Calculated properties

With GGA-PBEsol, we obtain for P randomly substituted for Al in scandium trialuminide in #221 (2.9 per 100 lattice sites, or 4% of the Al sites) a typical nearest-neighbor distance d(P–P) of 5.15 Å, a typical nearest-neighbor distance from P to Sc of 2.73 Å, a typical nearest-neighbor distance from P to Al of 2.82 Å, a typical nearest-neighbor distance d(Sc–Sc) of 4.04 Å, a typical nearest-neighbor distance from Sc to Al of 2.84 Å and a typical nearest-neighbor distance d(Al–Al) of 2.85 Å.